Simulation summary

Within DD-r2SCAN, the Mg_Al-Zr_Al complex in wurtzite AlN in P6_3mc (minimum-energy configuration at every charge state) (remark: not checked against measurements) is found to have a P_min (q = 0), lowest principal value of the elastic dipole tensor Pij (P > 0 for expansion) of 10.7 eV, a second-largest principal component of the elastic dipole tensor for charge state 0 (positive if the defect expands the lattice) of 20.7 eV and a largest eigenvalue of the defect force-dipole tensor at charge 0 (positive when the defect expands the lattice) of 22.0 eV.
Within DD-r2SCAN, interstitial Ni in monoclinic HfO2 in P21/c (in its lowest form at each charge) (remark: not checked against measurements) is found to have a P_min (q = 0), lowest principal value of the elastic dipole tensor Pij (P > 0 for expansion) of 3.6 eV, a second-largest principal component of the elastic dipole tensor for charge state 0 (positive if the defect expands the lattice) of 5.1 eV and a largest eigenvalue of the defect force-dipole tensor at charge 0 (positive when the defect expands the lattice) of 13.7 eV.
Bi on Ge's site next to C on Ge's site in diamond-cubic Ge in Fd-3m (in its lowest form at each charge) was studied in r2SCAN, where its lowest diagonal component of the elastic dipole tensor in its principal axes, for charge state +1 and a Fermi level at the valence band edge (positive if it swells the crystal) equals -4.3 eV, its intermediate principal value of the force dipole tensor (elastic dipole, positive for dilation of the crystal) in the +1 charge state, EF at the valence band top equals -4.3 eV and its largest principal elastic dipole component, q = +1, Fermi level referenced to and set at the VBM (positive sign for lattice dilation) equals -1.9 eV.
Within HSE06, the Al_Si-F_O complex in sinoite (Si2N2O) (minimum-energy configuration at every charge state) (remark: the pair may not be bound; not checked against measurements) is found to have a lowest diagonal component of the elastic dipole tensor in its principal axes, for charge state -2 and a Fermi level at the valence band edge (positive if it swells the crystal) of 0.4 eV, an intermediate principal value of the force dipole tensor (elastic dipole, positive for dilation of the crystal) in the -2 charge state, EF at the valence band top of 9.1 eV and a largest principal elastic dipole component, q = -2, Fermi level referenced to and set at the VBM (positive sign for lattice dilation) of 10.3 eV.
Within DD-r2SCAN, C on Si's site next to Ge on Si's site in alpha-quartz SiO2 in P3221 (in its lowest form at each charge) (remark: not checked against measurements) is found to have a P_min (q = 0), lowest principal value of the elastic dipole tensor Pij (P > 0 for expansion) of -9.6 eV, a second-largest principal component of the elastic dipole tensor for charge state 0 (positive if the defect expands the lattice) of -7.1 eV and a largest eigenvalue of the defect force-dipole tensor at charge 0 (positive when the defect expands the lattice) of -2.8 eV.
Within HSE06, the P_In-Si_In complex in zinc-blende InP (minimum-energy configuration at every charge state) (remark: the pair may not be bound) is found to have a lowest diagonal component of the elastic dipole tensor in its principal axes, for charge state +3 and a Fermi level at the valence band edge (positive if it swells the crystal) of -11.7 eV, an intermediate principal value of the force dipole tensor (elastic dipole, positive for dilation of the crystal) in the +3 charge state, EF at the valence band top of -10.9 eV and a largest principal elastic dipole component, q = +3, Fermi level referenced to and set at the VBM (positive sign for lattice dilation) of -9.9 eV.
Within HSE06, the B_C-Be_Si complex in 4H-SiC (minimum-energy configuration at every charge state) (remark: not checked against measurements) is found to have a lowest diagonal component of the elastic dipole tensor in its principal axes, for charge state -2 and a Fermi level at the valence band edge (positive if it swells the crystal) of 0.0 eV, an intermediate principal value of the force dipole tensor (elastic dipole, positive for dilation of the crystal) in the -2 charge state, EF at the valence band top of 4.9 eV and a largest principal elastic dipole component, q = -2, Fermi level referenced to and set at the VBM (positive sign for lattice dilation) of 13.0 eV.
Hf on Ga's site next to interstitial H in beta-Ga2O3 in C2/m (in its lowest form at each charge) was studied in r2SCAN (remark: not checked against measurements), where its P_min (q = 0), lowest principal value of the elastic dipole tensor Pij (P > 0 for expansion) equals 10.0 eV, its second-largest principal component of the elastic dipole tensor for charge state 0 (positive if the defect expands the lattice) equals 14.2 eV and its largest eigenvalue of the defect force-dipole tensor at charge 0 (positive when the defect expands the lattice) equals 15.1 eV.
Within PBEsol, the Sn_i defect in c-BN (ground-state configuration along the migration path) (remark: a rival form or path lies close; not checked against measurements) is found to have a lowest diagonal component of the elastic dipole tensor in its principal axes, for charge state +2 and a Fermi level at the valence band edge (positive if it swells the crystal) of 50.0 eV, an intermediate principal value of the force dipole tensor (elastic dipole, positive for dilation of the crystal) in the +2 charge state, EF at the valence band top of 56.9 eV and a largest principal elastic dipole component, q = +2, Fermi level referenced to and set at the VBM (positive sign for lattice dilation) of 85.4 eV.
Within r2SCAN, the B_Si-Hf_Si complex in β-Si3N4 (minimum-energy configuration at every charge state) (remark: the supercell may bias an open shell's anisotropy; not checked against measurements) is found to have a P_min (q = 0), lowest principal value of the elastic dipole tensor Pij (P > 0 for expansion) of 1.1 eV, a second-largest principal component of the elastic dipole tensor for charge state 0 (positive if the defect expands the lattice) of 5.3 eV and a largest eigenvalue of the defect force-dipole tensor at charge 0 (positive when the defect expands the lattice) of 14.3 eV.
Within PBEsol, the Ni_i defect in zinc-blende ZnS in F-43m (ground-state configuration along the migration path) (remark: not checked against measurements) is found to have a P_min (q = 0), lowest principal value of the elastic dipole tensor Pij (P > 0 for expansion) of 2.3 eV, a second-largest principal component of the elastic dipole tensor for charge state 0 (positive if the defect expands the lattice) of 2.3 eV and a largest eigenvalue of the defect force-dipole tensor at charge 0 (positive when the defect expands the lattice) of 4.7 eV.
Within DD-r2SCAN, Fe on Ga's site next to Ge on Ga's site in wurtzite GaN in P63mc (in its lowest form at each charge) (remark: not checked against measurements) is found to have a P_min (q = 0), lowest principal value of the elastic dipole tensor Pij (P > 0 for expansion) of 1.1 eV, a second-largest principal component of the elastic dipole tensor for charge state 0 (positive if the defect expands the lattice) of 1.9 eV and a largest eigenvalue of the defect force-dipole tensor at charge 0 (positive when the defect expands the lattice) of 3.5 eV.
Within HSEsol, the In_Sn-Nb_Sn complex in cassiterite (SnO2) (minimum-energy configuration at every charge state) (remark: not checked against measurements) is found to have a P_min (q = 0), lowest principal value of the elastic dipole tensor Pij (P > 0 for expansion) of 1.7 eV, a second-largest principal component of the elastic dipole tensor for charge state 0 (positive if the defect expands the lattice) of 1.7 eV and a largest eigenvalue of the defect force-dipole tensor at charge 0 (positive when the defect expands the lattice) of 3.5 eV.
Within RPBE, the He_i defect in hexagonal close-packed Ti (ground-state configuration along the migration path) (remark: a rival form or path lies close; the same calculation in PBEsol missed its lab check) is found to have a lowest eigenvalue of the elastic dipole tensor (positive for lattice expansion) of 4.7 eV, a median of the three elastic dipole tensor eigenvalues (positive when the crystal tends to expand) of 4.7 eV and a highest principal component of the elastic dipole tensor, P_max (positive for expansion of the host) of 5.9 eV.
Within r2SCAN, the Te_As-V_As complex in zinc-blende AlAs (minimum-energy configuration at every charge state) (remark: not checked against measurements) is found to have a P_min (q = 0), lowest principal value of the elastic dipole tensor Pij (P > 0 for expansion) of -11.2 eV, a second-largest principal component of the elastic dipole tensor for charge state 0 (positive if the defect expands the lattice) of -9.0 eV and a largest eigenvalue of the defect force-dipole tensor at charge 0 (positive when the defect expands the lattice) of 3.2 eV.
The Ti_Ta-V_Ta complex in body-centered cubic Ta (ground-state configuration along the migration path) was studied in r2SCAN (remark: a rival form or path lies close; the same calculation in PBEsol missed its lab check), where its lowest eigenvalue of the elastic dipole tensor (positive for lattice expansion) equals -12.0 eV, its median of the three elastic dipole tensor eigenvalues (positive when the crystal tends to expand) equals -10.8 eV and its highest principal component of the elastic dipole tensor, P_max (positive for expansion of the host) equals -10.8 eV.
Within r2SCAN, the Cr_i defect in θ-Al2O3 in C2/m (ground-state configuration along the migration path) (remark: a rival form or path lies close; the supercell may bias an open shell's anisotropy; not checked against measurements) is found to have a P_min (q = 0), lowest principal value of the elastic dipole tensor Pij (P > 0 for expansion) of 9.6 eV, a second-largest principal component of the elastic dipole tensor for charge state 0 (positive if the defect expands the lattice) of 24.8 eV and a largest eigenvalue of the defect force-dipole tensor at charge 0 (positive when the defect expands the lattice) of 28.9 eV.
The N_O-Sc_Mg complex in rock-salt MgO (minimum-energy configuration at every charge state) was studied in r2SCAN (remark: not checked against measurements), where its P_min (q = 0), lowest principal value of the elastic dipole tensor Pij (P > 0 for expansion) equals 7.0 eV, its second-largest principal component of the elastic dipole tensor for charge state 0 (positive if the defect expands the lattice) equals 7.0 eV and its largest eigenvalue of the defect force-dipole tensor at charge 0 (positive when the defect expands the lattice) equals 7.5 eV.
The Bi_Si-C_Si complex in diamond cubic Si (minimum-energy configuration at every charge state) was studied in DD-r2SCAN, where its lowest diagonal component of the elastic dipole tensor in its principal axes, for charge state -1 and a Fermi level at the valence band edge (positive if it swells the crystal) equals -9.9 eV, its intermediate principal value of the force dipole tensor (elastic dipole, positive for dilation of the crystal) in the -1 charge state, EF at the valence band top equals -9.9 eV and its largest principal elastic dipole component, q = -1, Fermi level referenced to and set at the VBM (positive sign for lattice dilation) equals 8.1 eV.
Within DD-r2SCAN, Y on Hf's site next to interstitial H in HfSiO4 in I41/amd (in its lowest form at each charge) (remark: the supercell may bias an open shell's anisotropy; not checked against measurements) is found to have a lowest diagonal component of the elastic dipole tensor in its principal axes, for charge state +1 and a Fermi level at the valence band edge (positive if it swells the crystal) of 15.4 eV, an intermediate principal value of the force dipole tensor (elastic dipole, positive for dilation of the crystal) in the +1 charge state, EF at the valence band top of 16.8 eV and a largest principal elastic dipole component, q = +1, Fermi level referenced to and set at the VBM (positive sign for lattice dilation) of 18.8 eV.
The Zr_Y-V_O complex in cubic Y2O3 (minimum-energy configuration at every charge state) was studied in HSEsol (remark: not checked against measurements), where its lowest diagonal component of the elastic dipole tensor in its principal axes, for charge state +1 and a Fermi level at the valence band edge (positive if it swells the crystal) equals -6.9 eV, its intermediate principal value of the force dipole tensor (elastic dipole, positive for dilation of the crystal) in the +1 charge state, EF at the valence band top equals -5.3 eV and its largest principal elastic dipole component, q = +1, Fermi level referenced to and set at the VBM (positive sign for lattice dilation) equals -3.6 eV.
Si on Sb's site next to interstitial H in zinc-blende GaSb in F-43m (in its lowest form at each charge) was studied in HSE06 (remark: not checked against measurements), where its P_min (q = 0), lowest principal value of the elastic dipole tensor Pij (P > 0 for expansion) equals -1.7 eV, its second-largest principal component of the elastic dipole tensor for charge state 0 (positive if the defect expands the lattice) equals -1.7 eV and its largest eigenvalue of the defect force-dipole tensor at charge 0 (positive when the defect expands the lattice) equals 1.3 eV.
F on O's site next to Li on Be's site in wurtzite BeO in P63mc (in its lowest form at each charge) was studied in r2SCAN (remark: the pair may not be bound; not checked against measurements), where its lowest diagonal component of the elastic dipole tensor in its principal axes, for charge state -2 and a Fermi level at the valence band edge (positive if it swells the crystal) equals 14.3 eV, its intermediate principal value of the force dipole tensor (elastic dipole, positive for dilation of the crystal) in the -2 charge state, EF at the valence band top equals 18.5 eV and its largest principal elastic dipole component, q = -2, Fermi level referenced to and set at the VBM (positive sign for lattice dilation) equals 29.1 eV.
Within HSE06, the Mg_Ga-O_As complex in zinc-blende GaAs in F-43m (minimum-energy configuration at every charge state) is found to have a lowest diagonal component of the elastic dipole tensor in its principal axes, for charge state -1 and a Fermi level at the valence band edge (positive if it swells the crystal) of -9.8 eV, an intermediate principal value of the force dipole tensor (elastic dipole, positive for dilation of the crystal) in the -1 charge state, EF at the valence band top of -8.8 eV and a largest principal elastic dipole component, q = -1, Fermi level referenced to and set at the VBM (positive sign for lattice dilation) of 1.4 eV.